First-principles data

Q: What does HSE06 hybrid DFT give for NpCs2Cl4F2 (space group C2/m, No. 12)?
A: The theoretical direct gap Eg^dir is 3.94 eV.

Task: estimate the r2SCAN+U shifted to the HSE06 gap result for FeP3O9 (iron(III) metaphosphate) (space group P-1, No. 2).
Answer: n∞ 1.69, ε∞ 2.84, RI at 589 nm 1.72, double refraction at long wavelengths 0.079, birefringence Δn at 589 nm 0.097 and Abbe's number 27

Q: What does r2SCAN+rVV10 give for C2H8N5O3P (space group P21/c, No. 14)?
A: The effective mass of holes along c* is 1.6 mₑ, the b-axis hole effective mass is 5.1 mₑ and the hole effective mass along [100] is 6.7 mₑ.

Q: What does r2SCAN+rVV10 give for C7H6ClNO3S (space group P21/c, No. 14)?
A: The occupation n_2p per C atom is 2.8, the normalized first moment of the occupied C 2p projected density of states about the VBM is -4.87 eV, the occupation n_1s per H atom is 0.7, the normalized first moment of the occupied H 1s projected density of states about the VBM is -5.89 eV, the occupation n_2p per O atom is 4.5 and the normalized first moment of the occupied O 2p projected density of states about the VBM is -3.52 eV.

Task: estimate the r2SCAN meta-GGA result for Ni14RhGe (nickel rhodium germanide) (space group Amm2, No. 38).
Answer: net magnetic moment μ 0.6 μB per atom

Task: estimate the r2SCAN meta-GGA result for Sr3Ga2Se6O18 (space group R-3c, No. 167).
Answer: second-order elastic constant C11 113 GPa, second-order elastic constant C12 44.6 GPa, second-order elastic constant C13 40.9 GPa, second-order elastic constant C33 61.0 GPa, second-order elastic constant C44 33.0 GPa and second-order elastic constant C14 8.8 GPa

Task: estimate the r2SCAN+rVV10 result for InCuPoSe (space group I212121, No. 24).
Answer: N(EF) 0.004 per eV per atom

Task: estimate the r2SCAN meta-GGA result for BaCaMnS3 (barium calcium manganese sulfide) (space group Cmcm, No. 63).
Answer: avg. spin mag. moment per Mn (own + induced) 4.9 μ_B

Q: What does r2SCAN meta-GGA give for intermetallic Nb4Ru4Ir5 (space group I4/m, No. 87)?
A: The Nb-4d N(EF) per eV per Nb atom is 0.48, the Ru-4d N(EF) per eV per Ru atom is 0.74 and the Ir-5d N(EF) per eV per Ir atom is 0.32.

Task: estimate the r2SCAN meta-GGA result for Ba2Zn4GaAl3 (space group P-4m2).
Answer: Im ε_inter at ħω = 0.5 eV 35, Im ε_inter at ħω = 0.75 eV 24, Im ε_inter at ħω = 1 eV 22, Im ε_inter at ħω = 1.25 eV 21, Im ε_inter at ħω = 1.5 eV 19 and Im ε_inter at ħω = 2 eV 18

Q: What does r2SCAN meta-GGA give for Li2Tl2PuS4 (space group C2/m)?
A: The occupation n_3p per S atom is 4.7 and the normalized first moment of the occupied S 3p projected density of states about the VBM is -2.02 eV.

Q: What does r2SCAN meta-GGA give for Am2SiO7C (space group P-1, No. 2)?
A: The magnetisation μ0M is 1.04 T.

Task: estimate the r2SCAN meta-GGA result for LiScSi2O6 (space group P21/c).
Answer: effective electron mass at 5° to the ab-plane normal 2.7 mₑ, electron m* at 5° relative to the a axis 8.6 mₑ and me* along b 8.7 mₑ

Task: estimate the r2SCAN meta-GGA result for intermetallic Nb12RuAl3 (space group Pmmm, No. 47).
Answer: Nb-4d N(EF) per eV per Nb atom 1.01, Ru-4d N(EF) per eV per Ru atom 0.25 and Al-3p N(EF) per eV per Al atom 0.24

Task: estimate the r2SCAN meta-GGA result for intermetallic Sc3InGa2 (space group P4/mmm, No. 123).
Answer: Sc–Ga nearest-neighbor distance 2.91 Å and NN In–In separation 3.11 Å

Task: estimate the r2SCAN meta-GGA result for La2Pd3AuP4 (space group P-4m2).
Answer: Im ε_inter at ħω = 0.5 eV 44, Im ε_inter at ħω = 0.75 eV 38, Im ε_inter at ħω = 1 eV 30, Im ε_inter at ħω = 1.25 eV 21, Im ε_inter at ħω = 1.5 eV 13 and Im ε_inter at ħω = 2 eV 13